When BaSr3Ga4Si4 [P-6m2] is calculated with DFT-LDA, the density of states N(E) averaged over approximately EF ± 0.4 eV is 0.391 states/eV per atom.
When NbHfZrN3 [P3m1] ((0001) in-plane biaxial strain of -0.75%) is calculated with r2SCAN meta-GGA, the lowest Γ-point phonon frequency excluding acoustic modes (imaginary reported as negative) is 120.3 cm⁻¹.